{"compound": "KRb2Cu3As2", "space_group": "R-3m", "method": "PBEsol", "bulk modulus K [GPa]": 25}